Q: What does vdW-DF-cx give for Rb2CaPbBr6 (Fm-3m)?
A: The hole effective mass (harmonic mean over directions) is 1.155 m₀.

Experiment gives SiC (P63mc) a hole mass of 1 m_e (6H, single overall value).
Task: estimate the SCAN result for 6H-SiC (P63mc).
Answer: hole effective mass (harmonic mean over directions) 0.598 m₀ and median of the energy distribution of optical transitions 8.026 eV